Computed values

A nitrogen-site vacancy adjacent to a calcium substitutional on aluminum in wurtzite AlN (P63mc) (charge -1, spin 1/2, about C1 symmetry, nucleus: N with 4 Al at 1.87 to 1.93 Å, 4.84 Å from the atom with the most spin) was studied in r²SCAN on HSE06 geometries (remark: in a test radical the isotropic part was over 25% off the all-electron value), where its a_iso(¹⁴N) equals 21.1 MHz and its ¹⁴N anisotropic hyperfine constant b (A∥ = a + 2b) equals 1.73 MHz.
Al on B's site next to N on B's site in h-BN (P63/mmc) (at the measured lattice, charge -1, spin 1/2, about C1 symmetry, nucleus: N with 3 B at 1.43 to 1.48 Å, 1.48 Å from the atom with the most spin, the lower in isotropic coupling's size of 2 such) was studied in PBEsol on HSE06 geometries (remark: this charge is never the stable one; a lower, rearranged state exists), where its a_iso(¹⁴N) equals 8.43 MHz, its ¹⁴N anisotropic hyperfine constant b (A∥ = a + 2b) equals 2.06 MHz, its ¹⁴N nuclear quadrupole coupling constant equals -0.48 MHz and its Voronoi atomic spin population ρ equals 0.045 electrons.
Within DD-PBE0 on HSE06 geometries, an interstitial ruthenium atom in wurtzite GaN (P63mc) (charge +1, spin 1/2, about Cs symmetry, nucleus: N with 4 Ga at 1.92 to 2.03 Å and 1 Ru at 2.50 Å, 2.5 Å from the atom with the most spin) (remark: this charge is never the stable one) is found to have an a_iso(¹⁴N) of 62.6 MHz, a ¹⁴N anisotropic hyperfine constant b (A∥ = a + 2b) of 5.67 MHz and a Voronoi atomic spin population ρ of 0.127 electrons.
Within DFT-HSE06, a phosphorus substitutional on silicon adjacent to a magnesium substitutional on silicon in β-Si3N4 (charge 0, spin 1/2, about C1 symmetry, nucleus: N with 1 P at 1.69 Å and 2 Si at 1.78 Å, 2.9 Å from the atom with the most spin) is found to have an a_iso(¹⁴N) of 3.06 MHz, a ¹⁴N anisotropic hyperfine constant b (A∥ = a + 2b) of 2.53 MHz, a ¹⁴N nuclear quadrupole coupling constant of -2.67 MHz, an asymmetry of the EFG tensor of 0.73, a Voronoi atomic spin population ρ of 0.041 electrons and a net s-electron spin within the atom's projector augmented-wave sphere of 0.002 electrons.